First-principles data

silver gallium bismuth sulfide (Ag3GaBi3S8) (space group R-3m), neutral interstitial Ag, 30-atom cell, from the pure elements / r2SCAN / defect formation energy -0.53 eV
HfZr2 (space group P6/mmm) / optB88-vdW / density of states within about 0.4 eV of the Fermi level 0.917 states/eV per atom
sodium lithium zinc telluride (NaLiZnTe2) (space group P3m1), (11-20) surface, 8.8 Å film / HSE06 / ionization energy 5.52 eV
magnesium tin indium sulfide (MgSnIn4S8) (space group R3m), neutral S vacancy (next to 4 In), 28-atom cell / PBEsol (remark: doubtful: the average over energy may be far from the value at the Fermi level itself, and can even change the other way) / density of states within about 0.4 eV of the Fermi level 0.183 states/eV per atom
YScGe2 (space group Pmc21), (110) surface, 9.4 Å film / SOGGA / calculated band gap 0.00 eV
orthorhombic ruthenium diboride, substitutional Be impurity at the Ru site, 1 in 8 / HSE06 / density of states within about 0.4 eV of the Fermi level 0.142 states/eV per atom
LuScS2Br2, neutral Lu vacancy in a sheet, 36-atom cell / PBEsol (remark: doubtful) / work function 6.71 eV
beryllium mercury zinc telluride (BeHg3Zn2Te6) (space group Cm), neutral Zn vacancy (site 2 of 2), 36-atom cell, from the pure elements / r2SCAN+D3(BJ) / defect formation energy 1.99 eV
ordered AlP0.75As0.25 (space group P3m1) / r2SCAN / volume 21.1 Å³/atom
FePdAl2 intermetallic (space group P4/mmm) / PBEsol / volume 12.6 Å³/atom
Ce4N2Se3(110) (space group C2/c), 7.8 Å film / PBEsol / net moment 0.38 μB/atom
molybdenum indium sulfide (Mo3InS3) (space group P6_3/m), (0001) surface, 8.8 Å film / r2SCAN+SOC / calculated band gap 0.00 eV
tantalum rhodium germanide (TaRhGe) (space group Pnma) / rev-vdW-DF2 / density of states within about 0.4 eV of the Fermi level 0.396 states/eV per atom
titanium bismuth phosphide (Ti6Bi2P) (space group P-62m), (10-10) surface, 18.8 Å film / HSEsol+SOC (remark: doubtful: it includes the strain energy of another functional's geometry) / surface energy 1.34 J/m2
Ni5GeS2 (space group I4/mmm), atomically thin sheet, 1 layer / rVV10 / work function 5.25 eV
HfPt9Zn2 intermetallic (space group P4/mmm), substitutional Pd impurity at the Pt site (site 3 of 4), 1 in 18 / HSE06 / substitution energy 0.10 eV
manganese chromium selenide (Mn4CrSe8) (space group R-3m), substitutional Ge impurity at the Mn site (site 1 of 2), 1 in 8 / HISS / net spin moment of the cell 31 μB / largest spin moment on one atom 4.536 μB
SrAsH(110) (space group P2_1/m), 15.8 Å film / r2SCAN / ionization energy 3.74 eV
InSbSe (space group Cm), atomically thin sheet, 2 layers / r2SCAN+D3(BJ) (remark: doubtful) / electron affinity 3.64 eV
Ag3In intermetallic (space group Pmmn), (100) surface, 9.4 Å film / LDA (remark: doubtful: it includes the strain energy of another functional's geometry) / surface energy 1.08 J/m2
V4NiGa intermetallic (space group Cmmm), (100) surface, 7.8 Å film / WC (remark: doubtful: it includes the strain energy of another functional's geometry) / surface energy 2.62 J/m2
ordered CdS0.25Se0.75 (space group Amm2) / r2SCAN / energy of formation -0.76 eV/atom
titanium niobium carbide (TiNbC2) (space group P4/mmm), (110) surface, 6.6 Å film / PBEsol / work function 3.77 eV
La2Ru2Al intermetallic (space group Immm), (100) surface, 4.0 Å film / r2SCAN / mean distance to the nearest neighbour 2.552 Å / distance between the film's outermost nuclei 2.846 Å / shortest distance between two atoms 2.338 Å
SrMg5 (space group P6/mmm), Pb substituting for Mg (6-fold site), 6.67% Pb / vdW-DF-C09 / density of states within about 0.4 eV of the Fermi level 0.507 states/eV per atom
AuAsTe (space group Cm), (010) surface, 4.0 Å film / PBEsol / density of states within about 0.2 eV of the Fermi level 0.468 states/eV per atom
Sc2Ag3Ga2 intermetallic (space group Cmmm), (110) surface, 12.0 Å film / HLE17 / calculated band gap 0.00 eV
ruthenium boride (Ru2B3) (space group P6_3/mmc), substitutional Fe impurity at the Ru site, 1 in 16 / PBEsol / substitution energy 0.34 eV
hafnium gallium nitride (Hf2GaN) (space group R3m), (11-20) surface, 6.3 Å film / HSE06 / work function 3.35 eV
ScRuPtSn (space group I-4m2), (100) surface, 8.6 Å film / PET-OMat-S (machine-learned potential) / surface energy 1.41 J/m2
LuAgTe2 (space group P-421m), (100) surface, 3.4 Å film / PBEsol / surface energy 0.65 J/m2
BaAg2Bi2 intermetallic (space group P2_1/m) / PBEsol / bulk modulus 53 GPa